## tetragonal Ga4InCuS8 in No. 111, lattice fixed to that of CuInGa4Se8
Hartree-Fock results
calculated smallest direct gap: 8.301 eV

## trigonal Pr2CaS3 in No. 164, lattice fixed to that of CaLu2S3
DFT-PBEsol results
calculated VBM–CBM gap: 0.00 eV